DFT results

formula  case  method  remark  result
the aqueous reaction H2O + Si(OH)3(Si(OH)3) → SiH(OH)3 + Si(OH)4  undissociated molecules at 1 mol/L in pure water, no explicit solvent  LC-ωPBE-D3(BJ)/SMD//B3LYP-D4  checked against only a few measurements  Gibbs energy of reaction at 25 °C -128.9 kJ/mol
the reaction Si2H6* → SiH3SiH2* + H* on Ru/Si-terminated CsCl-type RuSi(110) precovered with 14.4 Si per nm²  0.97 nm² cell  r²SCAN+rVV10//rev-vdW-DF2  the same calculation in rev-vdW-DF2 missed its lab check on clean surfaces' barriers; the surface itself rearranges  reverse activation barrier from the separately adsorbed products 1.08 eV
the aqueous cleavage of the W-N bond of WO2(OH)-NHWO2OH (a cluster model of the oxidised surface of a nitride of W) by HCl  3 further explicit waters, etchant at 1 mol/L, its parts already together, a path on which the metal first binds the new group  LC-ωPBE-D3(BJ)/SMD//B3LYP-D4  this method missed its lab check; the change with temperature is unreliable; the metal has fewer neighbors than in many solids, so may react far more easily than its film; the metal may hold too few waters; ωB97M-V's barriers on metals are below measured ones; forms with a further bridge, which can be much lower, were left out  log10 of the Eyring rate per bond in s⁻¹ (80 °C, 1 mol/L of preassociated etchant) 8.0
pair of parallel-oriented MoSi2N4 septuple layers stacked AbBcBbA BcCaCcB from bottom to top  out-of-plane pressure of 4 GPa, stacking labeled bottom to top, anions in uppercase  rev-vdW-DF2 with spin-orbit coupling  not checked against measurements  mean electrostatic potential at the upper layer's atoms minus the lower's 248.8 mV
cleavage of adsorbed SiH3Cl to adsorbed SiH2Cl plus adsorbed H on Ni/Si-terminated NiSi(111) precovered to 1.9 dmap per nm²  1.54 nm² cell, dmap: 1-dimethylamino-2-propoxide  harmonic transition-state theory on r²SCAN+rVV10//rev-vdW-DF2  the same calculation in rev-vdW-DF2 missed its lab check on clean surfaces' barriers; the layer rearranges into a lower form than its reference; the layer has a lower arrangement that the search missed  log10 of the backward rate constant in s⁻¹ (300 °C, per site at unit coverages) 3.2
In-Zn-O in the amorphous phase (In:Zn at. ratio 2:1)  O atom (bonded to 4 In; 2.54 Å from the defect) at an O vacancy holding one H (charge -1; as H on metal; the missing O was bonded to 3 In; nearest metals In at 1.7 Å, In at 1.9 Å, In at 2.2 Å, In at 3.3 Å and In at 3.7 Å)  DFT (r2SCAN)  not checked against measurements; a learned potential made the glass; it may ionize in a larger cell; metals trap two of the electrons, and in HSE06 such forms are almost never as stable as charge +1; without the cell's charged background, about 0.2 eV higher per unit of positive charge; with the core hole its sign may differ  initial-state O 1s binding-energy shift (relative to its element's mean in the defect-free film) 0.78 eV; initial-state O 1s binding-energy shift (relative to the same atom without the defect) 0.09 eV
rutile germanium dioxide  erbium atom occupying a germanium lattice site  r²SCAN with HSE06 band edges  a further charge may be stable; this method missed its lab check  highest stable charge 0.00 e; lowest stable charge -1 e
product complex for the gas-phase ligand-exchange reaction ScBr3 + TiCl4 → ScBr2Cl + TiBrCl3  total electron spin 0  ωB97X-D3(BJ)  -  Sc-Br distance (bond that the reaction breaks) 4.21 Å; Sc-Br Mayer bond order (bond that the reaction breaks) 0.00; Ti-Cl distance (bond that the reaction breaks) 2.50 Å; Ti-Cl Mayer bond order (bond that the reaction breaks) 0.57; Sc-Cl distance (bond that the reaction forms) 2.40 Å; Sc-Cl Mayer bond order (bond that the reaction forms) 0.64
abstraction reaction MoCl4 + SiCl3 → MoCl3 + SiCl4 in the gas phase  -  transition-state theory with Eckart tunneling on r²SCAN-D4//ωB97X-D3(BJ)  not checked against measurements; overstated, as the saddle lies below the reactants  log10 of the rate constant in cm³ molecule⁻¹ s⁻¹ (100 °C, high-pressure limit) -15.7; log10 of the rate constant in cm³ molecule⁻¹ s⁻¹ (200 °C, high-pressure limit) -15.7; log10 of the rate constant in cm³ molecule⁻¹ s⁻¹ (300 °C, high-pressure limit) -15.6; log10 of the rate constant in cm³ molecule⁻¹ s⁻¹ (400 °C, high-pressure limit) -15.6
beta-trisilicon tetranitride  As_N center, N(6h) site, charge -2, As displaced off the lattice site  HSE06 (partly with r²SCAN force constants) + T-matrix  not checked against measurements; the defect's scattering is probably a little low; a charged defect's resonance can depend on the cell's size; this method makes the pure crystal's conductivity far too high  lowest resonant phonon-scattering frequency (sharp or broad, from the scattering phase shifts) 3.4 THz
an O vacancy with added F near the interface of amorphous Al2O3 on amorphous SiO2  2.1 Å into the amorphous Al2O3 from interface 1  hybrid DFT (HSE06)  one site in one model; an unsure charge correction; a lower structure may be missing; not checked against measurements  passivation reaction energy (negative if exothermic) exchanging atoms with F2 molecules (Fermi level at mid-gap of amorphous Al2O3) -4.65 eV; passivation reaction energy (negative if exothermic) from HF, releasing 1/2 H2 (Fermi level at mid-gap of amorphous Al2O3) -1.75 eV
otherwise uncovered (10-10) surface of AlN  reaction H2(g) + Cl* → H* + HCl(g) (exchange with a surface group; the molecule's H atom bonds to the surface group's Cl atom, and the rest of the molecule stays on the surface) at a surface Al atom, H adsorbed on a neighbouring N atom, 1.23 nm² slab cell  r²SCAN+rVV10  not checked against measurements; no saddle was found  activation barrier (from the adsorbed state) 2.77 eV
In-Ga-O in the amorphous phase (In:Ga at. ratio 1:5)  O atom (bonded to 3 Ga; 3.16 Å from the defect) at interstitial H (charge -1; as a hydroxyl; nearest metals Ga at 2.6 Å, In at 2.7 Å, Ga at 2.8 Å, Ga at 2.9 Å and Ga at 3.2 Å)  DFT (r2SCAN)  not checked against measurements; a learned potential made the glass; metals trap two of the electrons, and in HSE06 such forms are almost never as stable as charge +1; includes a lasting rearrangement of the glass; without the cell's charged background, about 0.2 eV higher per unit of positive charge; with the core hole its sign may differ  initial-state O 1s binding-energy shift (relative to its element's mean in the defect-free film) -0.17 eV; initial-state O 1s binding-energy shift (relative to the same atom without the defect) -0.72 eV
CH3CH2O adsorbed on Ir(111) already carrying 7.8 Cl adatoms per square nanometre  supercell area of 1.03 nm²  r²SCAN+rVV10//rev-vdW-DF2  the same calculation in rev-vdW-DF2 missed its lab check on clean surfaces; the layer rearranges into a higher form than its reference, and a lower one may exist; the search may have missed a lower arrangement of the layer  formation energy (against CH4(g), H2O(g) and H2(g)) 2.24 eV; change in adsorption energy from the clean surface (positive if weaker) 0.76 eV
hydroxylated monoclinic HfO2(-111), with 2.3 terminal OH, 2.3 bridging OH and 2.3 H2O per nm²  C atom (in C4H12NSi; bonded to 2 H, N and C; C-N 1.48 Å, C-C 1.52 Å) of the adsorbed product of the step O-H* + SiH2(NEt2)2 → O-SiH2(NEt2)* + HNEt2, coverage 0.76 per nm²  r²SCAN ΔSCF on r²SCAN+rVV10 geometries  not checked against measurements; the product may have lower forms  core-level C 1s binding-energy shift (relative to C bonded to 2 H, N and C in gaseous SiH2(NEt2)2) -0.42 eV; initial-state part of the C 1s shift (relative to C bonded to 2 H, N and C in gaseous SiH2(NEt2)2) 0.62 eV; final-state (screening) part of the C 1s shift (relative to C bonded to 2 H, N and C in gaseous SiH2(NEt2)2) -1.04 eV
protolysis of Sc(N(CH3)2)3 by CH3OH in the gas phase, giving Sc(N(CH3)2)2(CH3O) and HN(CH3)2  -  ωB97X-D3(BJ)  -  Sc-O distance (new bond in the first product) 1.88 Å; Sc-O Mayer bond order (new bond in the first product) 0.85; Hirshfeld charge on the Sc in the first product 0.73 e; H-N distance (new bond in the second product) 1.01 Å; H-N Mayer bond order (new bond in the second product) 0.98